Simulation summary

trigonal Zr3RuRh2(10-10) (space group P-3m1), 11.9 Å thick by r²SCAN => electronic DOS in a window of about ±0.2 eV centered on the Fermi energy 0.744 states/eV per atom
orthorhombic BaPtGaSnGe (space group Aem2) by PET-OMAD-S (machine-learned potential) => bulk modulus 72 GPa
orthorhombic Sr2PdNiAs4 (space group Amm2) by SevenNet-l3i5 (machine-learned potential) => heat of formation -0.76 eV/atom
tetragonal La2TiIr3Si4 (space group P-4m2) by r2SCAN+SOC => electronic DOS in a window of about ±0.4 eV centered on the Fermi energy 0.593 states/eV per atom
hexagonal Sr4Mg3 (space group P6/mmm), neutral O at an interstitial site, Mg-rich environment, 42 atoms per supercell by HSE06 (remark: doubtful: it includes the strain energy of another functional's geometry) => formation energy -5.48 eV
weberite Sr2Sb2O7, neutral Sb-site vacancy (site 1 of 2), 44-atom supercell, referenced to the pure elements by PBEsol => formation energy 14.10 eV
monoclinic SrAg2RhF8 (space group P2/m) by r²SCAN => electronic DOS in a window of about ±0.4 eV centered on the Fermi energy 0.408 states/eV per atom, spin polarization ratio near the Fermi energy -50.29 %, largest single-site spin moment (m_max) 0.280 μB
monoclinic YAgW2O8 (space group C2/m) by WC => computed max. energy gap near EF 2.913 eV, computed HOMO-LUMO gap 2.913 eV
tetragonal NaTlO2 (space group I4_1/amd) by GAM (remark: doubtful: it includes the strain energy of another functional's geometry) => heat of formation -0.86 eV/atom
monoclinic SrAu2Sn2 (space group P2_1/m) by r²SCAN => heat of formation -0.59 eV/atom
Ta4GaB (space group P4/mcc) by LDA (remark: doubtful: it includes the strain energy of another functional's geometry) => heat of formation -0.43 eV/atom
hexagonal Co6BSi2 (space group P-62m), neutral B self-interstitial, 27-atom supercell, referenced to the pure elements by MACE-MPA-0 (machine-learned potential) => formation energy 1.35 eV
Hf2ZrTaS8 (space group Cm), Se substituting for S (site 6 of 8), 1 in 16 by r2SCAN+rVV10 => energy of substitution 0.49 eV
orthorhombic Cu2GeS2Te (space group Imm2), S-site As, 1 in every 10 substituted by LDA => computed HOMO-LUMO gap 0.000 eV
hexagonal PbSe(11-20) (space group P6_3/mmc), 6.3 Å thick by PBEsol => computed energy gap 0.00 eV [measured: bulk PbSe (Fm-3m): band gap = 0.28 eV (direct)]
tetragonal NaTaN2(110) (space group I-42d), 3.8 Å thick by LDA (remark: doubtful: it includes the strain energy of another functional's geometry) => surface formation energy 2.02 J/m²